Computed values

crystal & symmetry & system & theory & result \\
\hline
triclinic TiAu2Ag6 & P-1 & on the lattice of MnAu2Ag6 & PBEsol & average nearest-neighbor distance 2.806 Å; mean distance d_avg of the 12 nearest atoms from the Ti site 2.838 Å \\
ScGeTe4 & Cmc21 & at 1.5 GPa & v2-sregTM & calculated band-gap energy 0.00 eV \\